Ba2La4CuPtO10 (Cmmm, No. 65) | r2SCAN+U (remark: the magnetic order is undecided) | net magnetic moment 0.06 μB/atom
Ag2Cu4Ta2TeSe7 (Cm, No. 8) | Meep, on r2SCAN+rVV10 with the gap of HSE06 | wire-grid extinction ratio at 193 nm 40.2 dB
NiB4O7 (P6522) | r2SCAN+U | largest atomic moment 1.71 μB | magnetisation 0.00 T | lead of parallel spins over the best other order -7 meV per magnetic atom
Pd3S4 (Fd-3m, No. 227) | DFT-r2SCAN | net magnetic moment 0.00 μB/atom
CaMg4PdAl (Cmcm, No. 63) | DFT-r2SCAN | formation energy -0.26 eV/atom
ZnGa3Al2As6 (P31m) | DFT-r2SCAN | shear modulus 32 GPa | Young's modulus 82 GPa
Pt2SeS (P42/mcm, No. 132) | r2SCAN+rVV10 | volume 19.9 Å³/atom
NOF (nitrosyl fluoride) (Pnma, No. 62) | r2SCAN+rVV10 | net magnetic moment 0.00 μB/atom
Ti3Fe2Ru (P-3m1, No. 164) | DFT-r2SCAN | resistivity at 300 K of a square wire 8 nm wide in r2SCAN 29.0 μΩ cm
CdSi7P2 (I-4m2) | r2SCAN+rVV10 | calculated band gap 0.12 eV
BeFeAlO4 (Pnma, No. 62), temperature: 300 | Boltzmann equation in PET-OMat, on a structure that the potential relaxed and DFT didn't | mean lattice thermal conductivity at 300 K by the Boltzmann equation in a learned potential 16.16 W/(m K) | lattice thermal conductivity in its best direction at 300 K by the Boltzmann equation in a learned potential 18.73 W/(m K) | lattice thermal conductivity in its worst direction at 300 K by the Boltzmann equation in a learned potential 11.83 W/(m K) | ratio of the best direction's lattice thermal conductivity to the worst's at 300 K by the Boltzmann equation in a learned potential 1.58 | mean lattice thermal conductivity with one isotope of each element at 300 K by the Boltzmann equation in a learned potential 16.21 W/(m K) | mean width of the phonons, as a share of their frequency, at 300 K by the Boltzmann equation in a learned potential 0.92 %
Ca5In2Sb2P4 (Pbam, No. 55) | DFT-r2SCAN | formation energy -1.02 eV/atom
GaBP2 (I-42d, No. 122) | G₀W₀@r2SCAN (with r2SCAN's spin-orbit coupling added) | calculated least direct gap by G0W0 with spin-orbit coupling 1.91 eV | calculated excess of the least direct gap over the band gap by G0W0 with spin-orbit coupling 0.13 eV
TlBiS2 (thallium bismuth sulfide) (R-3m, No. 166) | r2SCAN+rVV10 | formation energy -0.50 eV/atom
CuZn2AlS4 (I-4, No. 82), temperature: 300 | Boltzmann equation in r2SCAN | mean lattice thermal conductivity in r2SCAN at 300 K 12.1 W/(m K) | lattice thermal conductivity in its worst direction at 300 K by the Boltzmann equation in r2SCAN 11.95 W/(m K) | ratio of the best direction's lattice thermal conductivity to the worst's at 300 K by the Boltzmann equation in r2SCAN 1.03 | mean width of the phonons, as a share of their frequency, at 300 K by the Boltzmann equation in r2SCAN 2.09 % | share of the lattice thermal conductivity that is tunnelling between modes at 300 K by the Boltzmann equation in r2SCAN 1.00 %
Ru2TiGe (P4/mmm) | DFT-r2SCAN | free path beyond which half of the heat is carried at 300 K by the Boltzmann equation in r2SCAN 15.9 nm | share of the heat-carrying phonons' scattering that is by four-phonon collisions at 300 K by the Boltzmann equation in r2SCAN 10.0 % | rise in the lattice thermal conductivity in r2SCAN at 300 K with one isotope of each element 15.8 %